DFT results

1. aqueous conversion of [TaF(OH)5]⁻ (octahedral, singlet) to [TaOF(OH)3(H2O)]⁻ (octahedral, singlet), stoichiometry completed with H₂O(l): LC-ωPBE-D3(BJ)/SMD//B3LYP-D4 with no outer waters (remark: not checked against measurements) standard Gibbs energy change at 25 °C 4.9 kJ mol⁻¹
2. aqueous conversion of [Co(C2H6O7P2)(H2O)4] (octahedral, quartet, ligand bound by 2 phosphoryl O, protonated at alcohol O and phosphoryl O ×2) to [Co(C2H6O7P2)(H2O)3] (octahedral, quartet, ligand bound by 1 alcohol OH and 2 phosphoryl O, protonated at coordinated alcohol O and phosphoryl O ×2), balanced by liquid water; ligand, in any protonation state: 1-hydroxyethane-1,1-diphosphonate: r2SCAN-D4/SMD//B3LYP-D4 with no outer waters (remark: not checked against measurements) standard Gibbs energy change at 25 °C 7.3 kJ mol⁻¹
3. the aqueous conversion of [Co(OH)2(H2O)4] (octahedral, quartet) to [Co(OH)2(H2O)3] (trigonal bipyramidal, quartet), balanced by liquid water: r2SCAN-D4/SMD//B3LYP-D4 with no outer waters (remark: not checked against measurements) standard Gibbs energy change at 25 °C -15.7 kJ mol⁻¹
4. aqueous conversion of [Sr(C6H4O2)(H2O)6] (distorted dodecahedral, singlet, ligand bound by 2 phenolic O) to [Sr(C6H4O2)(H2O)7] (capped square antiprismatic, singlet, ligand bound by 2 phenolic O), balanced by liquid water; ligand, in any protonation state: catecholate: LC-ωPBE-D3(BJ)/SMD//B3LYP-D4 with no outer waters (remark: not checked against measurements) standard Gibbs energy change at 25 °C 7.1 kJ mol⁻¹
5. the aqueous conversion of [Ba(NH3)(H2O)8]²⁺ (capped square antiprismatic, singlet) to [Ba(NH3)(H2O)7]²⁺ (square antiprismatic, singlet), balanced by liquid water: r2SCAN-D4/SMD//B3LYP-D4 with no outer waters (remark: not checked against measurements) standard Gibbs energy change at 25 °C -8.4 kJ mol⁻¹
6. aqueous conversion of [Pb(C6H5O7)(H2O)2]⁻ (roughly square pyramidal, singlet, ligand bound by 1 alcohol OH and 2 carboxyl O, protonated at coordinated alcohol O) to [Pb(C6H5O7)]⁻ (trigonal pyramidal, singlet, ligand bound by 1 alcohol OH and 2 carboxyl O, protonated at coordinated alcohol O), balanced by liquid water; ligand, in any protonation state: citrate: r2SCAN-D4/SMD//B3LYP-D4 with no outer waters (remark: not checked against measurements) standard Gibbs energy change at 25 °C -1.8 kJ mol⁻¹
7. aqueous conversion of [CeF3(H2O)5]⁺ (dodecahedral, singlet) to [CeF3(H2O)6]⁺ (tricapped trigonal prismatic, singlet), stoichiometry completed with H₂O(l): LC-ωPBE-D3(BJ)/SMD//B3LYP-D4 with no outer waters (remark: not checked against measurements) standard Gibbs energy change at 25 °C 24.7 kJ mol⁻¹
8. aqueous conversion of [CuF2(H2O)4] (octahedral, doublet) to [CuF2(H2O)2] (square planar, doublet), stoichiometry completed with H₂O(l): r2SCAN-D4/SMD//B3LYP-D4 with no outer waters (remark: not checked against measurements) standard Gibbs energy change at 25 °C -1.4 kJ mol⁻¹